Calculated properties

- alpha-vanadium pentoxide, V 2p XPS peak, reference: vanadium, in space group 229: r2SCAN meta-GGA E$_B$ referred to the valence-band maximum (VBM) 514.54 eV, ΔBE 2.44 eV, initial-state contribution to the core-level shift 0.74 eV, final-state contribution to the CLS 1.70 eV